We ran ωB97X-D3(BJ) on gaseous P(SMe)3⁺ (doublet, cation of: tris(methanethiolato)phosphine) and found that its stockholder (Hirshfeld) charge on P is 0.24 e, its Hirshfeld charge on each methanethiolato ligand is 0.25 e, its Hirshfeld Nα − Nβ for the P atom is 0.42 and its Hirshfeld spin population on each methanethiolato ligand is 0.19.